Simulation summary

| compound | space group | case | theory | remark | result |
|---|---|---|---|---|---|
| Ba₂ZrTaO₆ | Fm3̄m | - | r²SCAN+D3(BJ)-ATM | - | cell volume per atom 14 Å^3/atom |
| La3Pt2NiSn3 | P-62m | (10-10) surface, 13.1 Å film | PET-OMat-S (machine-learned potential) | - | surface energy per unit area 0.9 J m-2 |
| ordered AuBr₀.₅I₀.₅ | Cmme | Zn incorporated on the Au sublattice (6-fold site), 1 in 16 | HSE06+D3(BJ) | doubtful: it relaxed to a cell whose proportions differ from the given one's by over 8% | calculated maximum gap around the Fermi energy 1.287 eV; calculated E_LUMO − E_HOMO 0.000 eV |
| LaZnAl(100) | Imm2 | 4.6 Å film | r²SCAN+D4 | - | calculated band gap E_g 0.0 eV |
| Cs₂MnBr₆ | - | slab cut parallel to the (111) plane, about 12 Å thick (on the ordered crystal's own axes), with Rb for the outermost Cs | r2SCAN meta-GGA | - | ionization potential (IP) 6.4 eV |
| V₅Au | Cmmm | - | r2SCAN meta-GGA | - | density of states within about 0.4 eV of the Fermi energy 0.956 states/eV per atom |
| Sn3Ge2Se10 | C2/m | sheet, 1 layer | HSE06+D3(BJ) | - | calculated min. direct gap 0.928 eV |
| HfSn₂S₆ | P3̄1m | 2D sheet, 1 layer | rVV10 | - | electron affinity χ 6.1 eV |
| Ni₆In₂C | P4/mmm | N incorporated on the C sublattice, 1 in 4 | r2SCAN meta-GGA | - | unit-cell parameter a 3.806 Å; unit-cell parameter c 7.411 Å; average bond length at the dopant site (6 nearest neighbors) 1.904 Å; relative change in mean atomic volume 0.088 % |
| SrHfP₂ | R3m | Te incorporated on the P sublattice (6-fold site), 1 in 14 | HSE06 hybrid DFT | - | density of states within about 0.4 eV of the Fermi energy 0.162 states/eV per atom |
| TiAu₄(100) | I4/m | 9.7 Å film | MS-B86bl | doubtful: it includes the strain energy of another functional's geometry | surface energy per unit area 1.7 J m-2 |
| In2Te4S | C2/m | - | HSE06+D3 | - | calculated density 5.590 g/cm³; average nearest-neighbor distance ⟨d_NN⟩ 2.757 Å; unit-cell parameter a 13.69 Å; cell parameter along the b axis 4.123 Å; unit-cell parameter c 9.764 Å; conventional-cell β 123.6 ° |
| La3LuCo2Sn5 | Cm | - | BLYP | doubtful: it includes the strain energy of another functional's geometry | ΔE_mix vs. C2/m Lu₄Co₂Sn₅ and C2/m La₄Co₂Sn₅ 16.52 meV atom⁻¹ |
| LaSn₂O₆ | I4̄2m | - | DFT-LDA | - | formation energy per atom -2.0 eV/atom |
| Ba₂MgBi₂ | Ibam | - | HSE06 hybrid DFT | - | cell volume per atom 40 Å^3/atom |
| Ca3AsP2 | P-62m | neutral N interstitial, 36-atom cell | optPBE-vdW | doubtful: the moment doesn't fit the electron count, so bands are partly filled on this k-mesh | total spin magnetic moment of the cell 0.749 Bohr magnetons; largest atomic spin magnetic moment 0.130 Bohr magnetons |